Q: What does r2SCAN give for a dangling bond on a Ge atom bonded to three O, with F added, near the interface of GeO$_2$ on Ge(110) (2.0 Å into the amorphous GeO2 from interface 2) (remark: one site in one model; the site was built around H, so may be tight; a lower structure may be missing; not checked against measurements)?
A: The passivation energy relative to F$_2$ molecules (negative if exothermic) with the Fermi level at Ge midgap is -4.26 eV and the ΔE$_{pass}$ (from HF, 1/2 H$_2$ released, E$_F$ at Ge midgap, negative if exothermic) is -1.45 eV.

Q: What does r2SCAN give for substitutional nitrogen (N_O) with additional hydrogen near the a-Al$_2$O$_3$/a-InGaZn$_4$O$_7$ heterointerface (0.3 Å into the amorphous Al2O3 from interface 1) (remark: one site in one model; one charge is only metastable; the same calculation in HSE06 missed its lab check)?
A: The ε(0/-1) − E$_{VBM}$, a-InGaZn$_4$O$_7$ is 4.72 eV, the ε(0/-2) − E$_{VBM}$, a-InGaZn$_4$O$_7$ is 3.08 eV and the ε(-1/-2) − E$_{VBM}$, a-InGaZn$_4$O$_7$ is 1.44 eV.

Task: estimate the r2SCAN+rVV10 with HSE06 band edges result for interstitial Ag in 2H-MoTe2 [P63/mmc] (remark: a lower state may be missing; less sure for a partly filled d or f shell; may be too deep; only probably shallow).
Answer: donor level (0/1+) above E$_v$ 1.13 eV and donor level (0/1+) below E$_c$ 0.06 eV

Task: estimate the HSE06 result for Cr in an interstitial position ($\mathrm{Cr_{i}}$) in monoclinic As$_2$Se$_3$.
Answer: r$_{min}$(Cr–Se), charge state q = +2 2.57 Å, r$_{min}$(Cr–Se), charge state q = +1 2.65 Å and r$_{min}$(Cr–Se), charge state q = -2 2.49 Å

Task: estimate the r2SCAN result for an O atom (bonded to 3 Ga; 2.74 Å from the defect) at an O vacancy holding two H (charge 0; as two H on metals; the missing O was bonded to 3 Ga; nearest metals Ga at 1.9 Å, Ga at 2.2 Å, Ga at 2.6 Å, Ga at 2.7 Å and Ga at 2.9 Å) in Ga$_2$O$_3$ with an amorphous structure (remark: such values missed their lab check; a learned potential made the glass).
Answer: ¹⁷O C_Q 3.47 MHz and EFG asymmetry parameter η 0.06

Q: What does optB88-vdW//rev-vdW-DF2 give for Ru(dmbd)(CO)3 adsorbed on Ru(10-15) (dmbd: 2,3-dimethylbutadiene) (remark: the same calculation in rev-vdW-DF2 missed its lab check)?
A: The adsorption energy E$_{ads}$ (negative = bound) is -4.67 eV and the E$_f$ (vs. Ru(s), CH$_4$(g), H$_2$O(g), H$_2$(g)) is 6.19 eV.

Task: estimate the optB86b-vdW on r2SCAN geometries result for an In-on-Si substitution ($\mathrm{In_{Si}}$) in Pd$_2$Si (palladium silicide) [No. 189] (the lowest of the inequivalent sites, rich limits set by the pure elements or spontaneous vacancies, ignoring other compounds) (remark: not checked against measurements).
Answer: In impurity formation energy in the Pd-rich limit, referenced to bulk In -1.40 eV and In impurity formation energy in the Si-rich limit, referenced to bulk In 0.62 eV

Q: What does HSE06 give for C on N's site next to Zn on Al's site in wurtzite AlN [P63mc] (charge -1, spin 1/2, about C3v symmetry, nucleus: Al with 4 N at 1.86 to 1.90 Å, 4.89 Å from the atom with the most spin, mean of 3 alike)?
A: The aluminum-27 nuclear quadrupole coupling eQV_zz/h is -1.75 MHz, the EFG asymmetry parameter η is 0.35, the net spin within the atom's Voronoi cell is 0.003 electrons, the p contribution to the site's PAW-sphere spin magnetisation is 0.001 electrons and the d contribution to the site's PAW-sphere spin magnetisation is 0.001 electrons.

Task: estimate the r2SCAN+rVV10 result for the band of the symmetric C-H stretch of CH3 bonded to Si (3 modes per cell) at the reacting site before the step O-SiMe3* + ZnEt2 → O-ZnEt* + SiMe3Et (earlier: SiMe3(NMe2) binds at O-H and loses NMe2 as HNMe2) on hydroxylated α-Al$_2$O$_3$(0001) (15.3 bridging OH/nm²) (1.4 nm² cell) (remark: such values missed their lab check in r2SCAN+rVV10).
Answer: harmonic vibrational frequency of the band's lowest mode 2993 cm^-1 and highest harmonic frequency in the band 3003 cm^-1

Q: What does ωB97M-V/C-PCM//B3LYP-D4 give for the aqueous cleavage of the W-O bond of WO2(OH)-OWO2OH (a cluster model of WO3) by oxalic acid (3 further explicit waters, etchant at 1 mol/L, a path on which the metal first binds the new group) (remark: this method missed its lab check; the metal has fewer neighbors than in many solids, so may react far more easily than its film; the metal may hold too few waters; ωB97M-V's barriers on metals are below measured ones; forms with a further bridge, which can be much lower, were left out)?
A: The effective activation Gibbs energy at 25 °C (maximum rise above the lowest preceding minimum, reactants included) is 46.2 kJ mol⁻¹ and the log10 of the per-bond transition state theory rate in s⁻¹ at 25 °C in 1 M etchant is 4.7.

Q: What does r2SCAN give for calcium-doped wurtzite ZnS (41.7% of cation sites) (stress-free, one quasi-random Zn28Ca20S48 cell) (remark: not checked against measurements)?
A: The kt2 (electromechanical coupling) is 18.8 %.

Task: estimate the r2SCAN+rVV10 result for a gain peak (mostly the C-O stretch of CO bonded to Co and Ir) in the infrared difference spectrum (after less before, reacting groups only, field normal to the surface, 20 cm-1 line width) of the step CoCp(CO)2 → Co(C5H5)(CO)* + CO* on bare Ir(111) (1.0 nm² cell) (remark: such values missed their lab check in r2SCAN+rVV10; the product may have lower forms).
Answer: harmonic vibrational frequency 1837 cm^-1

Q: What does RPBE//rev-vdW-DF2 give for the reaction CH3NCCH* → CH3N* + CHC* on Sc/Si-terminated ScSi(010) (axes c < a < b)?
A: The activation barrier relative to the adsorbed reactant is 1.49 eV.

Task: estimate the ωB97X-D3(BJ) result for the ZrCl$_2$F$_2$ + HF → ZrClF$_3$ + HCl protolysis transition state in the gas phase (singlet path).
Answer: breaking Zr–Cl bond length 2.64 Å, breaking-bond Zr-Cl MBO 0.52, breaking H–F bond length 1.21 Å, breaking-bond H-F MBO 0.37, d(Zr–F) of the forming bond 2.11 Å and forming-bond Zr-F Mayer BO 0.51

Task: estimate the DD-r2SCAN result for the P–vacancy complex ($\mathrm{P_{Si}}$–$\mathrm{V_{Si}}$) in α-quartz SiO$_2$ [No. 154] (net spin 1 μB at charge -2 and 0 μB at charge -3, in a metastable form at charge -2) (remark: one charge is never the lowest (negative U); an unsure charge correction; such barriers missed their lab check, and real ones can be far lower).
Answer: ΔE$_b$ for electron capture, q = -2 (classical, from potential energy curves along the configuration coordinate) 1.06 eV and electron capture barrier from Marcus theory (initial charge state -2) 0.93 eV

Task: estimate the DD-r2SCAN result for an Y-on-Zr substitution ($\mathrm{Y_{Zr}}$) in ordered Hf$_{0.5}$Zr$_{0.5}$O$_2$ [No. 7] (net spin 1 μB at charge 0 and 0 μB at charge -1) (remark: the same atoms are lower as another defect; the host also self-traps holes; such values missed their lab check).
Answer: E$_{opt}$ (vertical), hole photoionization to the valence band from charge 0 2.32 eV

Q: What does HSE06 ΔSCF on r2SCAN+rVV10 geometries give for an Al atom (bonded to 3 C, and to F of the surface) of intact adsorbed AlEt3 on 2×1-reconstructed Si(100) slab with both atoms of every dimer singly F-terminated (coverage 0.85 per nm²) (remark: its lab check passed, but had no case like this; its calibration, in a metal, may not carry over; at best metastable, as a reacted form is lower)?
A: The Al 2p3/2 core ionization energy (relative to the vacuum level of the surface with no adsorbate, calibrated using one experimental peak) is 77.72 eV.

Q: What does r2SCAN+rVV10 give for the etch step (*N)(*O)2Si(NH2) + HF(g) + NH3(g) → (*O)2SiF(NH2) + *NH + NH3(g) (HF breaking the Si-N back bond, with NH3 as the proton's relay) on amorphous Si$_2$N$_2$O with 1.7 × 10¹⁴ NH$_2$/cm², 3.4 × 10¹⁴ OH/cm² and 3.4 × 10¹⁴ NH/cm² (at the Si that starts bonded to O at 1.63, O at 1.64, N at 1.71 and N at 1.72 Å, whose 1.72 Å bond breaks, 1.18 nm² cell) (remark: its edge-sharing tetrahedra may be unusually reactive; one patch of a glass that a learned potential made; one site of one small amorphous model; the surface is metastable, as it has a lower form)?
A: The zero-point energy correction to the reaction energy from separated reactants to separated products is 0.15 eV.

Task: estimate the HSE06 result for a Ti-on-B substitution ($\mathrm{Ti_{B}}$) in BN [No. 216] (charge -1, spin 1, about Td symmetry, nucleus: B with 4 N at 1.53 to 1.57 Å, 5.13 Å from the atom with the most spin, mean of 12 alike) (remark: in a test radical the isotropic part was over 25% off the all-electron value).
Answer: ¹¹B Fermi contact term A$_{iso}$ 0.25 MHz and axial part b of the boron-11 hyperfine tensor (where A∥ = a + 2b) 0.15 MHz

Task: estimate the HSE06 result for an As-on-Ge substitution ($\mathrm{As_{Ge}}$) in argutite (GeO$_2$) (net spin 1 μB at charge 0 and 0 μB at charge -1) (remark: one charge is never the lowest (negative U)).
Answer: generalised configuration coordinate offset ΔQ between the 0 and -1 charge states 1.32 amu^½ Å and largest atom displacement on changing charge state, 0/-1 0.11 Å

Task: estimate the HSE06 ΔSCF result for a Si atom (bonded to 1 O at 1.66 Å and 3 Si at 2.35 to 2.39 Å; 5.2 Å from the defect's centre; 1.0 Å into the Si from the interface) at interstitial H (charge -1; 1.3 Å into the amorphous SiO2 from the interface) in a stack of SiO$_2$/Si(110) interface (remark: atoms' shifts narrowly missed their lab check; one small model of the interface; the frozen core made Si's shifts 12% too large in test molecules).
Answer: Si 2p core-level shift relative to the mean binding energy inside defect-free Si 0.58 eV

Task: estimate the r2SCAN result for the Be–Ga complex ($\mathrm{Be_{Ga}}$–$\mathrm{Ga_{Sb}}$) in GaSb (gallium antimonide) (charge -1, C3v symmetry, local vibrational mode: the 2nd highest of 2 found about its light atoms).
Answer: harmonic frequency 254 cm^-1 and harmonic mode frequency ω (64-site supercell, Brillouin zone sampled at one point) 250 cm^-1

Q: What does r2SCAN give for an O atom (bonded to 1 Ga and 3 Zn at 1.83 to 2.11 Å) in a-GaZnO (Ga:Zn = 1:2) (defect-free, quenched sample 3) (remark: such values missed their lab check; a learned potential made the glass)?
A: The ¹⁷O C_Q is -2.68 MHz and the EFG asymmetry parameter η is 0.81.

Task: estimate the optB86b-vdW on r2SCAN geometries result for Mg migration by the vacancy mechanism in Ta2C [P-3m1] (on Ta's site, paired with a vacancy of Ta) (remark: the same calculation in r2SCAN missed its lab check).
Answer: E$_a$ for diffusion at constant c$_v$ 2.78 eV